We ran WC on CoPt2NiGe4 (cobalt platinum nickel germanide) (Pm) and found that its DOS near E_F (about ±0.2 eV) is 0.383 states/eV per atom. We ran WC on BaHg2As2 (barium mercury arsenide) (I4/mmm) and found that its DOS near E_F (about ±0.2 eV) is 0.206 states/eV per atom. When TiTaSi4 (titanium tantalum silicide) (F222) is calculated with PBEsol, the DOS near E_F (about ±0.2 eV) is 0.260 states/eV per atom. When Cr3GaP (chromium gallium phosphide) (Pm-3m) is calculated with SCAN, the DOS near E_F (about ±0.2 eV) is 0.671 states/eV per atom, the DOS spin polarization near E_F is 44.58 % and the max. atomic spin moment m_s is 2.876 μB. When CoVO4 (cobalt vanadium oxide) (Cmmm) is calculated with LDA, the DOS near E_F (about ±0.2 eV) is 0.544 states/eV per atom. When an ultrathin sheet of TiSSe is calculated with LDA, the DOS near E_F (about ±0.2 eV) is 0.266 states/eV per atom. When TiNb2MoN4 (titanium niobium molybdenum nitride) (P2/m) is calculated with PW91, the DOS near E_F (about ±0.2 eV) is 0.278 states/eV per atom. We ran PBE on β-V2N (P-31m) and found that its DOS near E_F (about ±0.2 eV) is 0.537 states/eV per atom. We ran r2SCAN on Al2NP (P-3m1) and found that its DOS near E_F (about ±0.2 eV) is 0.197 states/eV per atom. We ran LDA on WPBr (P-6m2) (constrained to the WPCl lattice) and found that its DOS near E_F (about ±0.2 eV) is 0.752 states/eV per atom. When CoCu2 intermetallic (Fm-3m) is calculated with r2SCAN, the DOS near E_F (about ±0.2 eV) is 0.382 states/eV per atom, the mean Fermi speed is 7.300 10⁵ m/s, the DOS spin polarization near E_F is -28.45 % and the max. atomic spin moment m_s is 1.948 μB. When LiSb (lithium antimonide) (P4/mmm) is calculated with WC, the DOS near E_F (about ±0.2 eV) is 0.295 states/eV per atom and the mean Fermi speed is 13.12 10⁵ m/s.